ordered Ga1.5Al0.5O3 in R3, rhombohedral, -0.8% biaxial strain parallel to (0001) by GFN1-xTB (tight binding) → V/N 10 Å^3/atom
ordered Mg0.5Zn0.5O in R-3m, rhombohedral, -1% biaxial strain parallel to (0001) by PBEsol → E(ε) − E(0) 2.325 meV per atom, mean in-plane stress (negative in compression) -3.726 GPa
aluminum orthotantalate (AlTaO4) in C2/m, monoclinic, ε = +4.5% along [010], all other strain components zero by HSE06@PBE → calculated direct gap Eg,dir 6.026 eV
In2 N3 Y1 in C2/c, monoclinic, -4.5% biaxial strain parallel to (001) by r²SCAN → conduction-band effective mass 0.18 mₑ